Calculated properties

## SrLa₅Ag₆ (space group #65)
r2SCAN results
formation enthalpy: -0.3 eV atom⁻¹

## ordered Ta₂.₅Nb₁.₅CN (space group #156)
r²SCAN-L results
average DOS within approximately ±0.4 eV of the Fermi level: 0.387 states/eV per atom